formula, system, theory, remark, singlet–triplet gap (E_T − E_S) [kJ/mol]
gaseous Ni(SiHCl2)(acac), acac: acetylacetonate, PW6B95-D3(BJ)//ωB97X-D3(BJ), a ground state's spin is unsure, 7.6
gaseous RuO(OOH)F3, -, PBE0-D3(BJ)//ωB97X-D3(BJ), -, 33.5
gaseous NbH(CO)4, -, PBE0-D3(BJ)//ωB97X-D3(BJ), -, 46.3
gaseous MoH2(EtCp)(HCOO), -, r²SCAN-D4//ωB97X-D3(BJ), -, 1.6